Calculated properties

Crystal & Case & Functional & Remark & Thermodynamic energy threshold E_thr at 0 K [eV] \\
\hline
gas-phase negative ion formation via e⁻ + MoCl2(CO)2 → MoCl(CO)2⁻ + Cl & - & ωB97M-V//ωB97X-D3(BJ) & not checked against measurements & 1.71 \\
gas-phase dissociative electron attachment e⁻ + AlH(SiMe3) → AlH + SiMe3⁻ & - & PBE0-D3(BJ)//ωB97X-D3(BJ) & not checked against measurements & 0.92 \\
the gas-phase dissociative ionization e⁻ + Ni(N2) → Ni + N2⁺ + 2 e⁻ & - & ωB97M-V//ωB97X-D3(BJ) & not checked against measurements & 16.18 \\
gas-phase ion-pair formation e⁻ + SbH2(OEt) → SbH(OEt)⁺ + H⁻ + e⁻ & - & B2GP-PLYP-D3(BJ)//ωB97X-D3(BJ) & not checked against measurements & 9.67 \\
dissociative electron ionisation of isolated CF3CHFCHF2 (products: CF3CHF, CHF2⁺, 2 e⁻) & parent molecule: 1,1,1,2,3,3-hexafluoropropane & CCSD(T)//ωB97X-D3(BJ) & - & 12.62 \\
gas-phase ion-pair formation e⁻ + BCl3(NCMe) → BCl2(NCMe)⁺ + Cl⁻ + e⁻ & NCMe: acetonitrile & B2GP-PLYP-D3(BJ)//ωB97X-D3(BJ) & not checked against measurements & 6.43 \\
the gas-phase ion-pair formation e⁻ + SiF3(NCO) → SiF2(NCO)⁺ + F⁻ + e⁻ & - & r2SCAN-D4//ωB97X-D3(BJ) & not checked against measurements & 11.95 \\
gas-phase ion-pair process e⁻ + Zr(SH)3 → Zr(SH)2⁺ + SH⁻ + e⁻ & - & ωB97M-V//ωB97X-D3(BJ) & not checked against measurements & 8.52 \\